Calculated properties

| formula | system | method | remark | activation barrier (from the adsorbed state) [eV] | transition-state energy (relative to the separated reactants) [eV] | reverse barrier (from the adsorbed products) [eV] | overall barrier (largest rise from any state to a later one, desorption included) [eV] |
|---|---|---|---|---|---|---|---|
| OH-terminated α-cristobalite SiO₂(101) with 4.9 OH nm⁻² as single silanols | reaction O-AsCl2* + H2O → O-AsCl(OH)* + HCl (co-reactant's ligand exchange; following O-H* + AsCl3 → O-AsCl2* + HCl; the grafted As is bonded to one O of the surface), 1.63 nm² cell | HSE06-D3(BJ)//r²SCAN+rVV10 with a ωB97M-V cluster correction | r2SCAN+rVV10 missed its lab check on barriers; a higher saddle may lie on the way | 1.03 | 0.26 | 0.39 | 1.03 |